First-principles data

orthorhombic ordered Mg₀.₇₅Hg₀.₂₅S₀.₇₅Se₀.₂₅ (space group Amm2), keeping the Cd₃HgS₃Se lattice | r2SCAN | direction-averaged hole mass m_h (harmonic mean) 0.516 m_0 | shear modulus (VRH average) 20.18 GPa | Hill-averaged Young's modulus 51.60 GPa | Voigt-Reuss-Hill Poisson ratio ν_VRH 0.278 | longitudinal wave velocity of the polycrystalline aggregate 4.322 km s⁻¹
tetragonal SnAlAuSe₄ (space group I-4) | mBJ (remark: doubtful) | direction-averaged hole mass m_h (harmonic mean) 1.674 m_0
orthorhombic Hg₂Pb₃S₄Te (space group Imm2) | PBEsol (remark: doubtful: it relaxed to a cell whose proportions differ from the given one's by over 8%) | direction-averaged hole mass m_h (harmonic mean) 1.571 m_0
monoclinic Sn₂SrRb₂Se₄ (space group C2/m) | PBEsol (remark: doubtful) | direction-averaged hole mass m_h (harmonic mean) 0.573 m_0
hexagonal AgCuBi₂O₄ (space group P-6m2), keeping the Y₂CuAgO₄ lattice | WC (remark: doubtful: the gap is so narrow that the bands may be inverted) | direction-averaged hole mass m_h (harmonic mean) 1.283 m_0
Li4Nb4SO7 (space group Cm), +2.25% biaxial strain in the (001) plane, other dimensions held | BEEF-vdW | direction-averaged hole mass m_h (harmonic mean) 0.752 m_0
orthorhombic Ag₃PS₄ (space group Pmn2₁), [010] axis strained by -3.6%, remaining dimensions unchanged | GLLB-SC | direction-averaged hole mass m_h (harmonic mean) 1.051 m_0
NaCu2VS4 (space group P-42m), on the lattice of NaCu2VSe4 | vdW-DF3-opt1 (remark: doubtful) | direction-averaged hole mass m_h (harmonic mean) 0.851 m_0
hexagonal Ti₂Ba₃O₃S₄ (space group P6₃) | PBEsol (remark: doubtful) | direction-averaged hole mass m_h (harmonic mean) 3.973 m_0
cubic PdRb₂H₆ (space group Fm-3m), -0.5% biaxial strain parallel to (001) | MGGAC (remark: doubtful) | direction-averaged hole mass m_h (harmonic mean) 4.190 m_0
monoclinic ScHgCuTe₃ (space group Cm) | TASK (remark: doubtful) | direction-averaged hole mass m_h (harmonic mean) 0.487 m_0
rhombohedral ordered Mg₀.₅Hg₀.₂₅Zn₀.₂₅Te (space group R3m) | r2SCAN | direction-averaged hole mass m_h (harmonic mean) 0.240 m_0